DFT results

Crystal  Space group  Method  in-plane ρλ product [10⁻¹⁶ Ω m²]  c-axis resistivity–mean free path product [10⁻¹⁶ Ω m²]
Ir3Pt  P-6m2  DFT (PBEsol)  4.578  4.200